At the r2SCAN on HSE06 geometries level, the complex formed by gallium-site lithium and gallium-site boron in wurtzite gallium nitride (P6<sub>3</sub>mc) (charge -1, spin 1/2, about C1 symmetry, nucleus: Ga with 4 N at 1.94 to 2.00 Å, 3.27 Å from the atom with the most spin) (remark: the isotropic part lacks core polarization; in a test radical the isotropic part was over 25% off the all-electron value) shows a ⁶⁹Ga isotropic hyperfine coupling of -11.9 MHz and a dipolar hyperfine coupling T(⁶⁹Ga) (A∥ = A<sub>iso</sub> + 2T) of 0.66 MHz.

According to HSE, gallium-site palladium in monoclinic gallium oxide (charge -1, spin 1, on the Ga site with 6 O at a mean 2.00 Å, about Cs symmetry, nucleus: Ga with 6 O at 1.89 to 2.09 Å, 3.06 Å from the atom with the most spin, mean of 2 alike) (remark: the isotropic part lacks core polarization) has a ⁶⁹Ga isotropic hyperfine coupling of -11.2 MHz and a dipolar hyperfine coupling T(⁶⁹Ga) (A∥ = A<sub>iso</sub> + 2T) of -0.33 MHz.